Computed values

Al2Si2O5(OH)4 bilayer (space group No. 1); r2SCAN+rVV10; gap between the layers' outermost nuclei 1.687 Å
two-layer V2NiSe4 slab; r2SCAN+rVV10; gap between the layers' outermost nuclei 3.039 Å